We ran PET-OMat-S (machine-learned potential) on HgBeS2 (Cm, no. 8) and found that its polycrystalline shear modulus in the Voigt-Reuss-Hill approximation is 32.20 GPa, its modulus of elasticity (Hill average) is 83.23 GPa, its Hill-averaged Poisson ratio is 0.293, its longitudinal wave speed c_L in a polycrystal is 4.365 km/s, its aggregate shear-wave velocity V_S is 2.363 km/s and its Debye temperature derived from elastic moduli is 290.7 K.

When InAlTe2 (I4/mcm, no. 140) is calculated with DFT (PBEsol), the polycrystalline shear modulus in the Voigt-Reuss-Hill approximation is 18.75 GPa, the modulus of elasticity (Hill average) is 46.29 GPa, the Hill-averaged Poisson ratio is 0.234, the longitudinal wave speed c_L in a polycrystal is 3.078 km/s, the aggregate shear-wave velocity V_S is 1.813 km/s and the Debye temperature derived from elastic moduli is 194.9 K.

When MgPbF6 (Fm-3m, no. 225) is calculated with DFT (PBEsol), the polycrystalline shear modulus in the Voigt-Reuss-Hill approximation is 31.99 GPa, the modulus of elasticity (Hill average) is 83.18 GPa, the elastic constant C11 is 171.5 GPa, the elastic constant C12 is 18.25 GPa and the elastic constant C44 is 16.17 GPa.

When RhAg5 (P4/mmm, no. 123) is calculated with SevenNet-l3i5 (machine-learned potential), the polycrystalline shear modulus in the Voigt-Reuss-Hill approximation is 29.88 GPa, the modulus of elasticity (Hill average) is 82.83 GPa, the elastic constant C11 is 177.8 GPa, the elastic constant C12 is 83.01 GPa, the elastic constant C13 is 105.9 GPa and the elastic constant C33 is 144.3 GPa.